Computed values

## MnS2 in P63mc, (0001)-plane biaxial strain: -1.2%
rev-vdW-DF2 results
mean in-plane stress, positive in tension: -0.652 GPa

## Ru2FeAl in Fm-3m, +0.8% biaxial strain in the (110) plane
r2SCAN results
remark: not the ground state
mean in-plane stress, positive in tension: 3.647 GPa

## SnGe2SeTe2 in P-3m1, ε_biax = +3% in the (11-20) plane, all other strains zero
r2SCAN results
mean in-plane stress, positive in tension: 3.285 GPa

## TlGaSeTe in P-6m2, -4.5% biaxial strain in the (0001) plane
rev-vdW-DF2 results
mean in-plane stress, positive in tension: -0.153 GPa

## Sr2CuPd3P4 in P-4m2, +1.5% biaxial strain in the (001) plane
r2SCAN results
mean in-plane stress, positive in tension: 2.016 GPa

## Mn2LaBaS5 in P4/mmm, (001)-plane biaxial strain: -1.5%
PBEsol results
mean in-plane stress, positive in tension: -2.474 GPa

## ZnSc2Sb4 in P-4m2, (001)-plane biaxial strain: +1.6%
vdW-DF2 results
mean in-plane stress, positive in tension: 0.966 GPa

## NiPtCo2 in Amm2, ε_biax = -4.5% in the (100) plane, all other strains zero
PBEsol results
remark: doubtful
mean in-plane stress, positive in tension: -34.37 GPa

## arsenopyrite-type IrN2, (100)-plane biaxial strain: -1.5%
r2SCAN results
mean in-plane stress, positive in tension: -14.99 GPa

## TiHf3C2S2 in P-3m1, (0001)-plane biaxial strain: +2.4%
r2SCAN results
mean in-plane stress, positive in tension: 8.239 GPa

## ZrNa2SeO6 in R-3, ε_biax = +2% in the (0001) plane, all other strains zero
r2SCAN results
mean in-plane stress, positive in tension: 6.992 GPa

## Cs2PdS2 in Cmc21, -3.6% biaxial strain in the (100) plane
PBEsol results
mean in-plane stress, positive in tension: -2.763 GPa

## TaMo2TiSi4 in Pmm2, (100)-plane biaxial strain: -1.2%
r2SCAN results
mean in-plane stress, positive in tension: -3.954 GPa

## high-pressure clinoenstatite (MgSiO3) in C2/c, (100)-plane biaxial strain: -1%
rigid-ion Morse (force field) results
mean in-plane stress, positive in tension: -1.873 GPa

## NiRuDy in Imma, ε_biax = -3.6% in the (100) plane, all other strains zero
PBEsol results
mean in-plane stress, positive in tension: -12.93 GPa

## Zr3HfY4O14 in R-3m, ε_biax = +3% in the (0001) plane, all other strains zero
r2SCAN results
mean in-plane stress, positive in tension: 10.70 GPa

## Ni2Cu in P-3m1, -1.5% biaxial strain in the (0001) plane
PBEsol results
mean in-plane stress, positive in tension: -7.084 GPa

## BiIn2Sb in P21/m, ε_biax = +1.5% in the (100) plane, all other strains zero
PBEsol results
mean in-plane stress, positive in tension: 1.491 GPa

## Co6PdPt5 in Immm, (001)-plane biaxial strain: +0.8%
EAM (force field) results
mean in-plane stress, positive in tension: 1.605 GPa

## Cu2SrO2 in I41/amd, (110)-plane biaxial strain: +0.5%
PBEsol results
remark: doubtful
mean in-plane stress, positive in tension: 0.815 GPa

## Pt4CaSrSb4 in P4mm, (001)-plane biaxial strain: +3%
r2SCAN results
mean in-plane stress, positive in tension: 2.357 GPa

## Cu2BaO2 in I41/amd, (001)-plane biaxial strain: +3%
PBEsol results
remark: doubtful
mean in-plane stress, positive in tension: 2.545 GPa

## PdRhLaSbAs in P4/nmm, ε_biax = -4.5% in the (001) plane, all other strains zero
r2SCAN results
mean in-plane stress, positive in tension: -15.20 GPa

## Ca3Au2AgTl3 in P-62m, -1.5% biaxial strain in the (0001) plane
PBEsol results
mean in-plane stress, positive in tension: -1.407 GPa

## Pd5Co in R32, (0001)-plane biaxial strain: -3%
r2SCAN results
mean in-plane stress, positive in tension: -10.93 GPa

## Mg4Ba4AsP3O2 in Amm2, ε_biax = -4.5% in the (010) plane, all other strains zero
r2SCAN results
mean in-plane stress, positive in tension: -7.559 GPa

## Sn6Ru5Co in C2/m, (001)-plane biaxial strain: -2.4%
HSE06 results
remark: doubtful
mean in-plane stress, positive in tension: -5.001 GPa

## Cu4Ti3 in I4/mmm, ε_biax = +2.4% in the (001) plane, all other strains zero
PBEsol results
remark: doubtful
mean in-plane stress, positive in tension: 7.371 GPa

## Ni2RhCr in F222, (001)-plane biaxial strain: -1.2%
MACE-MPA-0 (machine-learned potential) results
mean in-plane stress, positive in tension: -4.331 GPa

## AlZnBa2 in Imm2, ε_biax = -2.25% in the (100) plane, all other strains zero
r2SCAN results
mean in-plane stress, positive in tension: -1.743 GPa

## MgTeMoO6 in P21212, (001)-plane biaxial strain: +3%
rev-vdW-DF2 results
mean in-plane stress, positive in tension: 5.570 GPa

## RhV7 in I4/mmm, (001)-plane biaxial strain: -1%
r2SCAN results
mean in-plane stress, positive in tension: -3.636 GPa